Crystal & Symmetry & Functional & Remark & Bulk modulus [GPa] \\
\hline
InGa7Se8 & P3m1 & PET-OMAD-S+D3(BJ) (machine-learned potential) & - & 38 \\
Al2CoTa & P4/mmm & PET-OMat-S (machine-learned potential) & - & 157 \\
CdPbSTe & R3m & PET-OMat-S (machine-learned potential) & - & 47 \\
ordered In1.5Al0.5O3 & Cm & MACE-MPA-0 (machine-learned potential) & - & 110 \\
CoCu3 & P-6m2 & EAM (force field) & - & 137 \\
GeSi5 & P3m1 & PET-OMat-S (machine-learned potential) & - & 82 \\
Ba2NbO6Y & Fm-3m & PBEsol & - & 149 \\
AgF6Ge & P-1 & LDA & doubtful & 57 \\